Simulation summary

Al8SbAs7 (space group F-43m), (100) surface | r2SCAN meta-GGA | surface formation energy: 1.1 J m-2